Simulation summary

At the HSE06 on r²SCAN geometries level, a Ga atom (bonded to 5 O; 3.54 Å from the defect) at an O vacancy holding one H (charge -1; as H on metal; the missing O was bonded to 1 Ga and 3 Zn; nearest metals Zn at 2.0 Å, Ga at 2.0 Å, In at 2.1 Å, Zn at 2.8 Å and Ga at 2.9 Å) in amorphous InGaZnO4 (cooled at 3 K/ps) (remark: such values missed their lab check; a learned potential made the glass; metals trap two of the electrons, and in HSE06 such forms are almost never as stable as charge +1) shows a ⁷¹Ga QCC (C_Q) of -11.4 MHz.